Calculated properties

Formula & Space group & System & Functional & Remark & Result \\
\hline
baddeleyite-type HfO2 & - & As at the Hf position (As(Hf)), q = -1, n_def = 1 × 10²⁰ cm⁻³, no scattering by free carriers & PBEsol (partly with r2SCAN force constants) + T-matrix and Boltzmann transport & the same calculation in r2SCAN missed its lab check on dopants that give free carriers; the defect's scattering is probably a little low; the host's anharmonic force constants fit less well than usual & defect contribution to the mean phonon scattering rate at 1.5 THz 1.3 ns⁻¹; defect contribution to the mean phonon scattering rate at 2 THz 4.5 ns⁻¹; defect contribution to the mean phonon scattering rate at 3 THz 22 ns⁻¹; defect contribution to the mean phonon scattering rate at 4 THz 48 ns⁻¹; defect contribution to the mean phonon scattering rate at 6 THz 52 ns⁻¹; defect contribution to the mean phonon scattering rate at 8 THz 88 ns⁻¹ \\
zinc-blende GeSi & F-43m & Se at the Ge position (Se(Ge)), ordered configuration, +1 charge state, spin moment 1 μB, carrier scattering excluded, defect density 1e20 cm⁻³ & HSE06 (partly with r2SCAN force constants) + T-matrix and Boltzmann transport & the same calculation in r2SCAN missed its lab check on dopants that give free carriers; leaves out scattering by the defect's spin or reorientation; from a small supercell, whose images affect the defect strongly; the real, disordered material conducts heat much less well & defect contribution to the mean phonon scattering rate at 0.5 THz 0.089 ns⁻¹; defect contribution to the mean phonon scattering rate at 1 THz 1.7 ns⁻¹; defect contribution to the mean phonon scattering rate at 1.5 THz 13 ns⁻¹; defect contribution to the mean phonon scattering rate at 2 THz 82 ns⁻¹; defect contribution to the mean phonon scattering rate at 3 THz 70 ns⁻¹; defect contribution to the mean phonon scattering rate at 4 THz 43 ns⁻¹ \\
GaInO4Zn & R3m & V_Zn, ordered structure, -2 charge state, defect concentration 1×10²⁰ cm⁻³, electron-phonon scattering neglected & r2SCAN + T-matrix and Boltzmann transport & this method missed its lab check on dopants that give free carriers; the defect's scattering is probably a little low; the real, disordered material conducts heat much less well; a lower structure may have been missed; this charge state may not be the stable one & defect contribution to the mean phonon scattering rate at 0.5 THz 0.056 ns⁻¹; defect contribution to the mean phonon scattering rate at 1 THz 0.88 ns⁻¹; defect contribution to the mean phonon scattering rate at 1.5 THz 5.4 ns⁻¹; defect contribution to the mean phonon scattering rate at 2 THz 22 ns⁻¹; defect contribution to the mean phonon scattering rate at 3 THz 66 ns⁻¹; defect contribution to the mean phonon scattering rate at 4 THz 85 ns⁻¹ \\
alpha-Ga2O3 & R-3c & Zn on Ga's site, charge -1, no free-carrier scattering, 1e20 defects/cm³ & HSE06 (partly with r2SCAN force constants) + T-matrix and Boltzmann transport & the same calculation in r2SCAN missed its lab check on dopants that give free carriers; the defect's scattering is probably a little low & defect contribution to the mean phonon scattering rate at 1.5 THz 0.14 ns⁻¹; defect contribution to the mean phonon scattering rate at 2 THz 0.48 ns⁻¹; defect contribution to the mean phonon scattering rate at 3 THz 4.6 ns⁻¹; defect contribution to the mean phonon scattering rate at 4 THz 24 ns⁻¹; defect contribution to the mean phonon scattering rate at 6 THz 26 ns⁻¹; defect contribution to the mean phonon scattering rate at 8 THz 58 ns⁻¹ \\
AsGa & - & Re at the Ga position (Re(Ga)), 1 × 10²⁰ neutral defects per cubic centimeter & PBEsol (partly with r2SCAN force constants) + T-matrix and Boltzmann transport & the same calculation in r2SCAN missed its lab check; from a small supercell, whose images affect the defect strongly & defect contribution to the mean phonon scattering rate at 0.5 THz 0.042 ns⁻¹; defect contribution to the mean phonon scattering rate at 1 THz 0.88 ns⁻¹; defect contribution to the mean phonon scattering rate at 1.5 THz 13 ns⁻¹; defect contribution to the mean phonon scattering rate at 2 THz 38 ns⁻¹; defect contribution to the mean phonon scattering rate at 3 THz 31 ns⁻¹; defect contribution to the mean phonon scattering rate at 4 THz 21 ns⁻¹ \\
zinc-blende BP & F-43m & Ti at the B position (Ti(B)), defect charge +1, Ti in a relaxed off-site position, scattering by free carriers excluded, 1e20 defects per cm³ & PBEsol (partly with r2SCAN force constants) + T-matrix and Boltzmann transport & the same calculation in r2SCAN missed its lab check on dopants that give free carriers; from a small supercell, whose images affect the defect strongly & defect contribution to the mean phonon scattering rate at 1.5 THz 0.23 ns⁻¹; defect contribution to the mean phonon scattering rate at 2 THz 0.77 ns⁻¹; defect contribution to the mean phonon scattering rate at 3 THz 5.5 ns⁻¹; defect contribution to the mean phonon scattering rate at 4 THz 46 ns⁻¹; defect contribution to the mean phonon scattering rate at 6 THz 170 ns⁻¹; defect contribution to the mean phonon scattering rate at 8 THz 160 ns⁻¹ \\
diamond cubic Si & Fd-3m & Sc on Si's site, charge +1, Sc relaxed off the site, no free-carrier scattering, 1e20 defects/cm³ & r2SCAN + T-matrix and Boltzmann transport & this method missed its lab check on dopants that give free carriers; rough, as its electronic state depends on the k-points; rough, as an atom is too loosely held to be harmonic; sensitive to a small gap between the defect's levels & defect contribution to the mean phonon scattering rate at 1 THz 0.76 ns⁻¹; defect contribution to the mean phonon scattering rate at 1.5 THz 18 ns⁻¹; defect contribution to the mean phonon scattering rate at 2 THz 110 ns⁻¹; defect contribution to the mean phonon scattering rate at 3 THz 83 ns⁻¹; defect contribution to the mean phonon scattering rate at 4 THz 180 ns⁻¹; defect contribution to the mean phonon scattering rate at 6 THz 150 ns⁻¹ \\
α-Al2O3 & - & Mo at the Al position (Mo(Al)), charge q = 0, 2S = 3, n_def = 1×10²⁰ cm⁻³ & PBEsol (partly with r2SCAN force constants) + T-matrix and Boltzmann transport & the same calculation in r2SCAN missed its lab check; leaves out scattering by the defect's spin or reorientation & defect contribution to the mean phonon scattering rate at 2 THz 0.99 ns⁻¹; defect contribution to the mean phonon scattering rate at 3 THz 6.6 ns⁻¹; defect contribution to the mean phonon scattering rate at 4 THz 36 ns⁻¹; defect contribution to the mean phonon scattering rate at 6 THz 190 ns⁻¹; defect contribution to the mean phonon scattering rate at 8 THz 100 ns⁻¹; defect contribution to the mean phonon scattering rate at 12 THz 110 ns⁻¹ \\